Calculated properties

Task: estimate the transition-state theory on rev-vdW-DF2//r2SCAN+rVV10 result for the reaction Hf(OtBu)4 → C16H35HfO4* + H* (by C-H scission; Hf(OtBu)4 = tetrakis(tert-butoxo)hafnium) at a full inhibitor layer of (dimethylamino)trimethylsilane (bound by SiMe3(NMe2) → SiC5H14N* + ½ H2; 2.0 per nm²), less one molecule per cell, on bare W(110) (1.48 nm² cell, gas at 10 Pa) (remark: not checked against measurements; assumes that the H is carried off; with estimated vibrations).
Answer: log10 of the net turnover frequency in s⁻¹ at 150 °C, neglecting competing reactions 0.1, log10 of the net turnover frequency in s⁻¹ at 250 °C, neglecting competing reactions -1.4 and log10 of the net turnover frequency in s⁻¹ at 350 °C, neglecting competing reactions -2.3

Task: estimate the transition-state theory on r2SCAN+rVV10 result for the reaction O-H* + Hf(MeCp)2Me(OMe) → O-Hf(MeCp)2Me* + MeOH (Hf(MeCp)2Me(OMe) = methoxo(methyl)bis(methylcyclopentadienyl)hafnium) on amorphous MoO<sub>3</sub> with 4.1 × 10¹⁴ OH/cm² (model of Mo native oxide) (10 Pa gas pressure, 1.46 nm² cell) (remark: this method missed its lab check on sticking probabilities; a lower, reacted state exists; an electron probably moves on adsorption; an upper limit; from a constrained structure, not a true saddle; one patch of a glass that a learned potential made; with estimated vibrations).
Answer: log10 of the net turnover frequency in s⁻¹ at 150 °C, neglecting competing reactions 4.1, log10 of the net turnover frequency in s⁻¹ at 250 °C, neglecting competing reactions 3.9, log10 of the net turnover frequency in s⁻¹ at 350 °C, neglecting competing reactions 2.9 and log10 of the net turnover frequency in s⁻¹ at 450 °C, neglecting competing reactions 2.0

Task: estimate the transition-state theory on rev-vdW-DF2//r2SCAN+rVV10 result for the reaction MoOCl4 → MoOCl3* + Cl* at a full inhibitor layer of ethanol (bound by EtOH → C2H5O* + ½ H2; 5.9 per nm²) on bare Mo(110) (1.54 nm² cell, gas at 10 Pa) (remark: not checked against measurements; a product has no bond to the surface, and might desorb; an upper limit; the adsorbed precursor is ionized, so this holds only at about one per cell; the inhibitors move aside, over an unknown barrier; with estimated vibrations).
Answer: log10 of the net turnover frequency in s⁻¹ at 250 °C, neglecting competing reactions 4.2, log10 of the net turnover frequency in s⁻¹ at 400 °C, neglecting competing reactions 4.1 and log10 of the net turnover frequency in s⁻¹ at 550 °C, neglecting competing reactions 2.3

Q: What does transition-state theory on HSE06-D3(BJ)//r2SCAN+rVV10 give for the reaction C5H9O2* + H2O → tBuCOOH + OH* at a full inhibitor layer of pivalic acid (bound by tBuCOOH + NH2* → C5H9O2* + NH3; 3.4 per nm²) on amorphous Si<sub>3</sub>N<sub>4</sub> surface with 4.3 NH<sub>2</sub> nm⁻² and 4.3 NH nm⁻² (10 Pa gas pressure, 1.16 nm² cell) (remark: r2SCAN+rVV10 missed its lab check on layers' densities and losses; a higher saddle may lie on the way; its edge-sharing tetrahedra may be unusually reactive; one patch of a glass that a learned potential made; the loss may only thin the layer; the slab has a lower form)?
A: The log10 of the net turnover frequency in s⁻¹ at 150 °C, neglecting competing reactions is -9.5, the log10 of the net turnover frequency in s⁻¹ at 250 °C, neglecting competing reactions is -7.7, the log10 of the net turnover frequency in s⁻¹ at 350 °C, neglecting competing reactions is -6.6 and the log10 of the net turnover frequency in s⁻¹ at 450 °C, neglecting competing reactions is -5.7.